r²SCAN+rVV10//rev-vdW-DF2 run on the reaction CH2C(CH)OH* → CH2COH* + CH* on Ir(111) (remark: the same calculation in rev-vdW-DF2 missed its lab check) finished: activation energy (E_a) relative to the adsorbed reactant state = 0.55 eV
DFT-PBEsol run on Sb-doped polar orthorhombic Hf0.5Zr0.5O2 (Pca2₁) with Sb on 18.8% of cation sites and charge-compensating vacancies on 4.69% of O sites, cell relaxed to zero stress, single Hf13Zr13Sb6O61 SQS, all units switched together through Pbcm, oxygen penetrating the cation planes (remark: the same calculation in r2SCAN+rVV10 missed its lab check; real films switch at far lower fields) finished: forward-switching intrinsic E_c, from the steepest gradient of the energy–polarization path = 15.8 MV/cm, backward-switching intrinsic E_c, from the steepest gradient of the energy–polarization path = 12.9 MV/cm
DFT (r2SCAN) run on InGaZnO4 in a low-density amorphous state at 5.53 g/cm³, Zn atom (bonded to 4 O at 1.96 to 2.06 Å), defect-free quenched configuration #6 (remark: such values missed their lab check; a learned potential made the glass) finished: zinc-67 quadrupolar coupling C_Q = 22.6 MHz, electric field gradient asymmetry parameter = 0.54
r²SCAN + T-matrix and Boltzmann transport run on β-trisilicon tetranitride, arsenic substitutional on nitrogen, 6h N site, charge +2, As relaxed off the site, like an interstitial beside a vacancy, no free-carrier scattering, 1e20 defects/cm³, 300 K, relaxation-time approximation (remark: this method missed its lab check on dopants that give free carriers; the defect's scattering is probably a little low; this method makes the pure crystal's conductivity far too high) finished: phonon frequency at 50% cumulative lattice thermal conductivity = 3.2 THz, cutoff phonon mean free path for 50% accumulation of κ_lat = 72 nm
RPBE//r²SCAN+rVV10 run on amorphous SiO2 surface with an OH density of 4.1 nm⁻², reaction O-H* + O-TaCl4* → (O)2TaCl3* + HCl (later ligand exchange; following O-H* + TaCl5 → O-TaCl4* + HCl; the grafted Ta is bonded to one O and one OH of the surface), 1.45 nm² surface cell (remark: r2SCAN+rVV10 missed its lab check on barriers; a higher saddle may lie on the way; one patch of a glass that a learned potential made; the saddle may be that of another motion) finished: activation energy barrier (E_a) = 0.35 eV, backward barrier from the adsorbed products = 0.11 eV, overall energy barrier including desorption (largest rise from any state to a later one) = 0.35 eV
LAK on r²SCAN geometries run on GaAs (F-43m) with Ge on 1.56% of the As sites (3.4×10²⁰ cm⁻³), periodic array of neutral dopants, at the undoped r2SCAN lattice, no spin-orbit coupling (remark: not checked against measurements) finished: VBM position above E_F in the charged, jellium-compensated undoped cell with the same hole count = 0.141 eV
rev-vdW-DF2 run on adsorbate-free Ru(0001) surface, ordered monolayer of the phosphonic acid C4H11O3P (R-PO(OH)2 → RPO3* + H2, R = butyl), 4.54 molecules/nm², 2 per cell (remark: this kind of calculation missed its lab check; such tilts were far too large) finished: mean polar angle of the tail axes w.r.t. the surface normal = 41.5 °
DFT-PBEsol run on S substituting for Ti at the coincidence interface of C54 TiSi2(001) with Ta-terminated WC-type TaN(0001), area per solute 1.38 nm², commensurate at 7:19 surface cells, twist angle of 4.2°, in-plane strains of -1.2% and -1.8% in TaN, lattice axes labelled a < b < c (remark: not checked against measurements; an idealized interface, with no sites tried inside the TaN; the solute relaxes over 1 Å off that site) finished: minimum segregation energy over all sites, relative to a substitutional site in bulk TiSi2 (negative if bound) = -2.76 eV
HSE06 ΔSCF on r²SCAN geometries run on monoclinic hafnium(IV) oxide, sulfur substitutional on oxygen next to a fluorine interstitial defect, charge -1, on the O site with 3 Hf at 2.04 to 2.14 Å, atom: F with 3 Hf at 2.14 to 2.55 Å, 5 O at 2.26 to 2.58 Å and 1 S at 2.61 Å, part of the defect (remark: such values missed their lab check, which had only other elements) finished: ΔE_B(F 1s) relative to F_O (q = +1) = -2.28 eV
scalar-relativistic r²SCAN run on strontium–molybdenum neutral-atom pair in isolation, different orbitals for different spins, lowest state found (remark: spin-contaminated, so the true ground state's may differ) finished: excess of α over β electrons at an interatomic distance of 2.4 Å = 4, excess of α over β electrons at an interatomic distance of 2.6 Å = 4
r²SCAN+rVV10//rev-vdW-DF2 run on cyclo-CCCCH(O)CHCH_ads at the Mo(321) surface (remark: the same calculation in rev-vdW-DF2 missed its lab check) finished: formation energy E_f with respect to gaseous H2O, CH4 and H2 = 5.65 eV
HSE06 on r²SCAN geometries run on amorphous In-Zn oxide (In:Zn = 1:5), O atom (bonded to 1 In and 3 Zn; 2.55 Å from the defect) at interstitial H (charge -1; as H on metal; nearest metals Zn at 1.6 Å, Zn at 1.7 Å, Zn at 2.7 Å, Zn at 2.7 Å and Zn at 2.8 Å) (remark: such values missed their lab check; a learned potential made the glass; usually not the lowest form at this charge) finished: C_Q(¹⁷O) = -2.64 MHz
DFT (r2SCAN) run on amorphous indium-zinc oxide (2:1 In:Zn), In atom (neighbours O at 2.09, 2.11, 2.13 and 2.58 Å; H at 1.88 Å; nearest metal In at 3.37 Å; 1.88 Å from the defect) at an O vacancy holding one H (charge +1; as H on metal; the missing O was bonded to 3 In; nearest metals In at 2.0 Å, In at 2.1 Å, In at 2.8 Å, In at 3.3 Å and In at 3.7 Å) (remark: not checked against measurements; a learned potential made the glass; without the cell's charged background, about 0.2 eV higher per unit of positive charge; with the core hole its sign may differ) finished: In 1s binding energy shift without final-state effects, relative to the In average in the defect-free film = 0.78 eV, initial-state ΔBE(In 1s) vs. the same atom without the defect = 0.53 eV
r²SCAN-D4//ωB97X-D3(BJ) run on gas-phase negative ion formation via e⁻ + OsOF2 → OsOF⁻ + F (remark: not checked against measurements) finished: thermodynamic threshold (T = 0 K) = 2.38 eV
hybrid DFT (HSE06) run on a vacancy of S in free-standing monolayer PdS2 (pentagonal) (remark: a hybrid suits the metal reservoir poorly; not checked against measurements) finished: E_f (q = 0) vs. α-S = 2.28 eV, formation energy of the neutral defect under S-rich conditions = 2.28 eV, formation energy of the neutral defect under Pd-rich conditions = 1.64 eV
BEEF-vdW on rev-vdW-DF2 geometries run on pristine (111) face of Cu2O, ordered monolayer of the phosphonic acid C11H23O3P (R-PO(OH)2 → RPO3H* + H*, R = undec-10-enyl, H* on a surface anion) (remark: not checked against measurements; a non-stoichiometric surface may be more stable; a small difference, which magnifies errors; at one density or more, not every molecule is bonded to the surface; at one density or more, protons moved, so the layer isn't quite the equation's product; at one density or more, includes a rearrangement of the surface) finished: grafting energy per additional molecule between grafting densities of 3.23 and 4.84 nm⁻² (negative = favourable) = -0.9 eV
r²SCAN+rVV10 run on silicon-alloyed rutile TiO2 containing 1 Si in place of Ti per 16 formula units, stress-free, space group Fmmm, the ideal rutile cell's axes a ≤ b (remark: this method missed its lab check; functionals disagree on whether it's polar; undoped rutile TiO2 comes out much too soft) finished: polar soft-mode frequency ω_SM along a = 103 cm⁻¹, soft-mode frequency along the b axis = 103 cm⁻¹, frequency of the c-polarised soft phonon = 52 cm⁻¹, soft-mode fraction of the ionic dielectric tensor component ε_ion,aa = 0.24, relative weight of the soft mode in the phonon part of the permittivity (E ∥ b) = 0.24, relative weight of the soft mode in the phonon part of the permittivity (E ∥ c) = 0.59
RPBE//r²SCAN+rVV10 run on monolayer MoS2, with one top S in 16 missing, etch step SF6(g) → F (on 3 Mo) + SF5 (near the surface, with no covalent bond to it), where the SF5 is held as an anion (SF6 breaking its S-F bond), 1.40 nm² surface cell (remark: not checked against measurements) finished: pre-reaction adsorption energy (negative = favorable) = 0.14 eV, reaction energy from separated reactants to product = -0.36 eV
DFT (r2SCAN) run on interstitial H in a non-crystalline In-Ga-Zn mixed oxide (In:Ga:Zn = 3:2:1 by moles of metal), q = +1, O–H configuration, O bonds to Zn/Ga/Zn of 2.01/2.03/2.12 Å, second-shortest H–O distance 1.65 Å (remark: a learned potential made the glass; this method's wavenumbers just missed their lab check) finished: calculated harmonic O-H stretch frequency = 3120 cm⁻¹, O-H bond length = 0.992 Å, q_Bader(H) = 0.59 e
B2GP-PLYP-D3(BJ)//ωB97X-D3(BJ) run on gas-phase dissociative electron attachment e⁻ + TiCl4(NMe3) → TiCl4⁻ + NMe3 (remark: not checked against measurements) finished: thermodynamic threshold (T = 0 K) = -1.84 eV
optB88-vdW//rev-vdW-DF2 run on CH3CH(CH3)NCHCNCH(CH3)CH3(a) → CH3CH(CH3)NCHC(a) + CH3CH(CH3)N(a) at the Si-terminated CoSi2(111) surface (remark: not checked against measurements) finished: energy of reaction with all species adsorbed separately = 0.47 eV
r²SCAN+rVV10//rev-vdW-DF2 run on reaction of adsorbed MoO2Cl2 with adsorbed Si to form adsorbed MoO2Cl and adsorbed SiCl on the Si-terminated (110) facet of Mo3Si (remark: the same calculation in rev-vdW-DF2 missed its lab check; the barrier may be too low, as DFT didn't follow the whole path) finished: E_a relative to separately adsorbed reactants = 0.79 eV
r²SCAN-D4//ωB97X-D3(BJ) run on gaseous ZrCl3(OMe), name: trichloro(methoxo)zirconium (remark: not checked against measurements) finished: vertical ionization potential = 10.50 eV, first adiabatic ionization energy = 10.25 eV, vertical first electron affinity = 0.24 eV, adiabatic electron affinity EA_ad = 0.96 eV, vertical detachment energy of the anion = 1.78 eV
transition-state theory on HSE06-D3(BJ)//r²SCAN+rVV10 (no better than guessing on published processes) run on Ge(100)-(2×1), with one H on each dimer atom versus amorphous SiO2 with 4.1 OH per nm², initial uptake of methylsilane with no inhibitor, precursor at 10 Pa (remark: r2SCAN+rVV10 missed its lab check on sticking probabilities; first steps on ideal surfaces, not a film's selectivity; one patch of a glass that a learned potential made; the slab has a lower form; this approach missed its lab check on selectivity) finished: log10 of the uptake rate on hydrogen-terminated germanium relative to SiO2 at 400 °C = -2.3, log10 of the uptake rate on hydrogen-terminated germanium relative to SiO2 at 500 °C = -1.9, log10 of the uptake rate on hydrogen-terminated germanium relative to SiO2 at 600 °C = -1.5
DFT (r2SCAN) run on amorphous In-Ga-Zn-O (In:Ga:Zn = 2:1:1), O atom (bonded to 3 In; 2.86 Å from the defect) at interstitial H (charge +1; as a hydroxyl; nearest metals Ga at 2.4 Å, In at 2.7 Å, In at 2.8 Å, Ga at 2.9 Å and Zn at 3.0 Å) (remark: such values missed their lab check; a learned potential made the glass) finished: C_Q(¹⁷O) = 4.82 MHz, electric field gradient asymmetry parameter = 0.10
B2GP-PLYP-D3(BJ)//ωB97X-D3(BJ) run on the gas-phase dissociative ionization e⁻ + NiCp → Ni⁺ + Cp + 2 e⁻ (remark: not checked against measurements) finished: thermodynamic threshold (T = 0 K) = 10.54 eV
hybrid DFT (HSE06) run on Be,O-codoped wurtzite AlN with 2.08% of the cation sites occupied by Be and 2.08% of the anion sites by O, zero stress, one Al47BeN47O special quasirandom structure (SQS), single-domain (remark: not checked against measurements) finished: piezoelectric modulus e33 = 1.54 C m⁻², piezoelectric modulus e31 = -0.57 C m⁻², piezoelectric modulus e15 = -0.31 C m⁻², piezoelectric stress constant e31,f of a clamped thin film = -1.01 C m⁻²
RPBE//r²SCAN+rVV10 run on m-ZrO2(-111) fluorinated to 18.0 F per nm², reaction Zr* + 4 F* + 2 Sn(acac)2(g) → Zr vacancy + ZrF2(acac)2(g) + 2 SnF(acac)(g) at a top Zr atom (originally bonded to already come out onto the surface, 6.4 Å from its site, and has 6 F), with surface reconstruction, 1.33 nm² surface cell (remark: r2SCAN+rVV10 missed its lab check on which materials etch; the surface has many rebuilt forms, and lower ones may exist; the surface is metastable, as it has a lower form) finished: energy change of the overall reaction per etched atom = 0.07 eV
a collision-limit estimate on ωB97M-V//PBE0-D3(BJ) run on gas-phase reaction BiI → Bi + I (remark: not checked against measurements; spin-orbit coupling is treated only roughly) finished: common logarithm of an upper bound on the high-pressure-limit rate constant in s⁻¹ at 200 °C = -6.4, common logarithm of an upper bound on the high-pressure-limit rate constant in s⁻¹ at 300 °C = -2.7, common logarithm of an upper bound on the high-pressure-limit rate constant in s⁻¹ at 400 °C = -0.2
r²SCAN+rVV10 run on w-AlN:Cr with Cr at 50% of cation sites, zero stress, one Al24Cr24N48 SQS supercell, coherent switching path through the planar layered-hexagonal structure (remark: not checked against measurements; an electronic state is unsure; a structure has almost no gap, so the k-mesh may be too coarse; the path passes a structure below both polar states) finished: energy barrier for polarization reversal = 5.1 meV per formula unit
DD-PBE0 on HSE06 geometries run on monoclinic zirconium(IV) oxide (P21/c, #14), zirconium vacancy, charge -3, spin 1/2, about C1 symmetry, nucleus: Zr with 7 O at 1.92 to 2.32 Å, 2.12 Å from the atom with the most spin (remark: this charge is never the stable one; the isotropic part lacks core polarization) finished: Zr-91 spin-dipolar hyperfine constant A_dip (A∥ = A_iso + 2A_dip) = -1.43 MHz
r²SCAN-D4//ωB97X-D3(BJ) run on gas-phase dissociative electron attachment e⁻ + Mo(NMe2)4 → Mo(NMe2)3 + NMe2⁻ (remark: not checked against measurements) finished: thermodynamic threshold (T = 0 K) = 2.33 eV